Computed values

Crystal  System  Theory  Remark  Result
O vacancy holding one H in amorphous In-La oxide (In:La = 5:1)  mean value over the sites  DD-PBE0  a learned potential made the glass; not checked against measurements; leaves out levels buried in the valence band, so may be too shallow; some of its traps are shallow in r2SCAN, and may ionise in a larger cell  filled Kohn-Sham defect level relative to the conduction band minimum, charge -1 -1.53 eV
a-In-Si-Zn-O (In:Si:Zn = 3:1:2) containing an H_i defect  mean value over the sites  HSE06  a learned potential made the glass; not checked against measurements; leaves out levels buried in the valence band, so may be too shallow; some of its traps are shallow in r2SCAN, and may ionise in a larger cell  occupied Kohn–Sham defect level relative to the CBM, q = -1, hydroxyl beside two trapped electrons -0.93 eV
a-In-Al-Zn-O (In:Al:Zn = 3:1:2) containing an H_i defect  mean value over the sites  DD-PBE0  a learned potential made the glass; not checked against measurements; leaves out levels buried in the valence band, so may be too shallow; some of its traps are shallow in r2SCAN, and may ionise in a larger cell  occupied Kohn–Sham defect level relative to the CBM, q = -1, hydroxyl beside two trapped electrons -1.52 eV
amorphous indium tungsten oxide (In:W = 5:1 in atomic ratio) with interstitial hydrogen  mean value over the sites  HISS  a learned potential made the glass; not checked against measurements; leaves out levels buried in the valence band, so may be too shallow  occupied Kohn–Sham defect level relative to the CBM, q = -1, hydroxyl beside two trapped electrons -1.87 eV